When RaHI in P4/nmm is calculated with r2SCAN+rVV10, the computed band gap is 3.30 eV. When K2NpCl6 in C2/m is calculated with HSE06 hybrid DFT, the computed band gap is 3.60 eV. We ran HSE06 hybrid DFT on CaZnV2O6 in P-1 and found that its computed band gap is 2.47 eV. We ran r2SCAN meta-GGA on Mg9Si5 in R32 and found that its computed band gap is 0.18 eV. When La2Cd2SbPO2 in P4mm is calculated with HSE06 hybrid DFT, the computed band gap is 1.40 eV. When BaHg2TcF8 in P-1 is calculated with HSE06 hybrid DFT, the computed band gap is 4.13 eV. We ran HSE06 hybrid DFT on C15H10Cl3NO2 in P-1 and found that its computed band gap is 3.43 eV. We ran HSE06 hybrid DFT on BaBi2F11 in Ibam and found that its computed band gap is 0.00 eV. We ran HSE06 hybrid DFT on Cs3PmU2S6 in C2/m (remark: 4f levels left out) and found that its computed band gap is 0.35 eV. We ran HSE06 hybrid DFT on Rb4SnO4 in P-1 and found that its computed band gap is 3.80 eV. When Sr2NiIrO6 in P1 is calculated with GW (G₀W₀@r2SCAN), the computed band gap is 1.39 eV. When Na10EuSn12 in I-43m is calculated with HSE06 hybrid DFT, the computed band gap is 1.03 eV. We ran HSE06 hybrid DFT on C4H7N5O in P-1 and found that its computed band gap is 3.85 eV. We ran r2SCAN meta-GGA on Ag3CuSb3Se8 in R-3m and found that its computed band gap is 0.00 eV. When La2Pm3PuN6 in C2/m is calculated with HSE06 hybrid DFT (remark: 4f levels left out), the computed band gap is 0.00 eV. We ran HSE06 hybrid DFT on LaRhO3 in Imma and found that its computed band gap is 2.08 eV. In experiments on LaRhO3 (Pnma), the band gap is 1.35 eV. We ran HSE06 hybrid DFT on NiNb2Te2O10 in P-1 and found that its computed band gap is 4.05 eV. When CoTeO3 in Pnma is calculated with HSE06 hybrid DFT, the computed band gap is 3.87 eV. When Ca5AlTi3NbSi5O25 in P-1 is calculated with HSE06 hybrid DFT, the computed band gap is 4.66 eV. We ran r2SCAN+rVV10 on Na2HgI4 in Fd-3m and found that its computed band gap is 1.67 eV. We ran HSE06 hybrid DFT on Ba4PAt3 in Cmmm and found that its computed band gap is 0.00 eV. We ran r2SCAN+rVV10 on Cs3NbTeS3 in R3m and found that its computed band gap is 2.53 eV. We ran HSE06 hybrid DFT on C8H16N2O6S in C2/c and found that its computed band gap is 4.26 eV. We ran r2SCAN meta-GGA on TbNiGe3 in Cmmm (remark: 4f levels left out) and found that its computed band gap is 0.00 eV.